According to RPBE, P on the Si site at the (110) twin boundary in MnP-type NiSi (1.47 solute atoms/nm²) (remark: not checked against measurements) has a segregation energy relative to the equivalent site in bulk NiSi (negative if bound), most stable site of -0.08 eV.